DFT results

crystal & space group & functional & result \\
\hline
Nb$_5$MnPt$_4$ & P4/mmm & PET-OMat-S (machine-learned potential) & elastic constant C$_{44}$ 24.83 GPa; Voigt-Reuss-Hill Poisson ratio ν$_{VRH}$ 0.391; v$_L$ (polycrystal) 4.581 km s⁻¹; transverse elastic wave velocity in the polycrystal 1.940 km s⁻¹; θ$_D$^el 258.2 K \\
NaCa2GaO4 & I-42m & GGA-PBEsol & elastic constant C$_{44}$ 30.41 GPa \\
CaPdIn$_6$ & P4/mmm & PET-OMAD-S (machine-learned potential) & elastic constant C$_{44}$ 13.94 GPa; Voigt-Reuss-Hill Poisson ratio ν$_{VRH}$ 0.372; v$_L$ (polycrystal) 3.238 km s⁻¹; transverse elastic wave velocity in the polycrystal 1.463 km s⁻¹; θ$_D$^el 168.3 K \\
Ti$_5$WCo$_4$ & P4/mmm & PET-OMat-S (machine-learned potential) & elastic constant C$_{44}$ 60.84 GPa; Voigt-Reuss-Hill Poisson ratio ν$_{VRH}$ 0.347; v$_L$ (polycrystal) 5.391 km s⁻¹; transverse elastic wave velocity in the polycrystal 2.606 km s⁻¹; θ$_D$^el 363.5 K \\
Sn$_4$CGe$_3$ & P3m1 & GFN1-xTB (tight binding) & elastic constant C$_{44}$ 12.42 GPa; Voigt-Reuss-Hill Poisson ratio ν$_{VRH}$ 0.442; Vickers hardness (empirical model) 1.274 GPa; v$_L$ (polycrystal) 3.653 km s⁻¹; transverse elastic wave velocity in the polycrystal 1.177 km s⁻¹; θ$_D$^el 138.3 K \\
ScCuSe$_2$ & R$\bar{3}$m & SevenNet-0 (machine-learned potential) & elastic constant C$_{44}$ 0.63 GPa; Voigt-Reuss-Hill Poisson ratio ν$_{VRH}$ 0.420 \\
Au$_4$Li$_4$Ge & I4/mmm & MACE-MPA-0 (machine-learned potential) & elastic constant C$_{44}$ 25.39 GPa; Voigt-Reuss-Hill Poisson ratio ν$_{VRH}$ 0.353; v$_L$ (polycrystal) 2.824 km s⁻¹; transverse elastic wave velocity in the polycrystal 1.347 km s⁻¹; θ$_D$^el 175.1 K \\
Ta2Mo5 & R-3m & EAM (force field) & elastic constant C$_{44}$ 103.7 GPa; Voigt-Reuss-Hill Poisson ratio ν$_{VRH}$ 0.311; v$_L$ (polycrystal) 5.566 km s⁻¹; transverse elastic wave velocity in the polycrystal 2.913 km s⁻¹; θ$_D$^el 383.3 K \\